crystal & symmetry & case & functional & result \\
\hline
YFe₅Si₃ & P4/mmm & - & r²SCAN & magnetic moment per atom 1.35 μ_B/atom \\
LuCo₃Be₂ & P6/mmm & (101̄0) slab & r²SCAN & surface formation energy 2.25 J/m^2 \\
GdTiO₃ & Pnma & gap: own, wavelength: 193, period: 100, width: 30, height: 150 & Meep, on r2SCAN+rVV10 & ER of the wire-grid polarizer (WGP) at 193 nm 24.8 dB; wire-grid polarizer transmittance at 193 nm 33 % \\
K₂GdCl₅ & Pnma & - & Boltzmann equation in r2SCAN+rVV10 & ratio of coherence conductivity κc to total lattice thermal conductivity κL at 300 K (BTE with the r2SCAN functional) 30.15 %; average phonon broadening relative to mode frequency at 300 K from the BTE with the r2SCAN functional 4.10 % \\